According to r2SCAN, LuNbO₄ in C2/m, monoclinic has a static dielectric constant κ of 43.3. As measured, LuNbO4 (C2/c) has a static permittivity of 17.4 (ceramic, microwave frequency (GHz)).